Computed values

reaction Ru(acac)2(CO)2* → Ru(acac)2(CO)* + CO* on Ru(10-15) precovered with 1.2 acac per nm², 1.69 nm² cell, acac: acetylacetonate; optB88-vdW//rev-vdW-DF2 (remark: the same calculation in rev-vdW-DF2 missed its lab check on clean surfaces' barriers; any barrier to entering the layer is left out); apparent activation energy relative to the gas-phase reactant -2.59 eV
the reaction Rh(acac)(cod)* → Rh(cyclo[CCH2CH2CHCHCH2CH2CH])(acac)* + H* on Rh(211) precovered with 5.6 Al per nm², 1.78 nm² cell, acac: acetylacetonate, cod: 1,5-cyclooctadiene; optB88-vdW//rev-vdW-DF2 (remark: the same calculation in rev-vdW-DF2 missed its lab check on clean surfaces' barriers); apparent activation energy relative to the gas-phase reactant -2.63 eV
the reaction MoO2F2* → MoOF2* + O* on Mo(110) precovered with 10.7 F per nm², 1.12 nm² cell; RPBE//rev-vdW-DF2 (remark: the layer has a lower arrangement that the search missed; the layer rearranges into a higher form than its reference, and a lower one may exist; only an estimate, as no saddle converged); apparent activation energy relative to the gas-phase reactant -1.18 eV